Calculated properties

With optB86b-vdW, we obtain for Pd2VW [Cmmm, orthorhombic] a formation energy of -0.06 eV/atom.
With BEEF-vdW, we obtain for CGe3Si6 [R3m, rhombohedral] (remark: doubtful: it includes the strain energy of another functional's geometry) a formation energy of 0.24 eV/atom.
With PET-OMat-S (machine-learned potential), we obtain for Au2AgSb2Sn [P-4m2] a formation energy of -0.04 eV/atom.
Calculations on Al5Sb2As3 [Cm] with DFT-r2SCAN yield a formation energy of -0.46 eV/atom.
Calculations on AlGeRe [P4/nmm, tetragonal] with PET-OMAD-S (machine-learned potential) yield a formation energy of -0.23 eV/atom.
Calculations on AlPtW6 [Pm-3, cubic] with DFT-HSE06 yield a formation energy of -0.05 eV/atom.
With DFT-HSE06, we obtain for Cu3In [I4/mmm, tetragonal] a formation energy of -0.04 eV/atom.
Calculations on CdPb2SSeTe [Cm, monoclinic] with r2SCAN+SOC (remark: doubtful: it includes the strain energy of another functional's geometry) yield a formation energy of -0.51 eV/atom.
With DFT-PBEsol, we obtain for C2PbSi5 [Cm, monoclinic] a formation energy of 0.40 eV/atom.
With PBEsol+D3, we obtain for MgPRb [P4/nmm, tetragonal] a formation energy of -0.68 eV/atom.
Calculations on Pt2B [Pnnm] with DFT-PBEsol yield a formation energy of -0.25 eV/atom.
Calculations on ordered Sn0.125Si0.375Ge0.5 [R3m, rhombohedral] with DFT-PBEsol yield a formation energy of 0.06 eV/atom.
Calculations on Cu2Sc3Zn3 [P-62m, hexagonal] with DFT-r2SCAN yield a formation energy of -0.30 eV/atom.
Calculations on GeS2Se4Sn2 [P3m1, trigonal] with PET-OMAD-S+D3(BJ) (machine-learned potential) (remark: doubtful: it relaxed to a cell whose proportions differ from the given one's by over 8%) yield a formation energy of -0.35 eV/atom.
Calculations on C2NbTa2W [P3m1, trigonal] with MS-B86bl yield a formation energy of -0.44 eV/atom.
Calculations on CdK2O4Pb [I-42m, tetragonal] with DFT-r2SCAN yield a formation energy of -1.23 eV/atom.
Calculations on ordered Mg0.5Zn0.5O [P4/mmm, tetragonal] with PBEsol+D3(BJ) yield a formation energy of -2.27 eV/atom.
Calculations on Br3CsK2 [Immm, orthorhombic] with DFT-PBEsol yield a formation energy of -1.85 eV/atom.
With DFT-HSE06, we obtain for Ca2Pd2Sn [Immm, orthorhombic] a formation energy of -0.88 eV/atom.
With rVV10, we obtain for Ag2S4W [I-42m, tetragonal] a formation energy of -0.38 eV/atom.
Calculations on F6NaRbZn [P312, trigonal] with r2SCAN+SOC (remark: doubtful: a missing or small moment may come from starting with too little spin, or none) yield a formation energy of -2.11 eV/atom.
Calculations on AlNb6V [Pm-3, cubic] with r2SCAN+D3(BJ)+SOC yield a formation energy of -0.12 eV/atom.
With DFT-r2SCAN, we obtain for Mo2Ta [Cmmm, orthorhombic] a formation energy of -0.16 eV/atom.
With MACE-MPA-0 (machine-learned potential), we obtain for Cd2HfO6Sn [R3, rhombohedral] a formation energy of -2.12 eV/atom.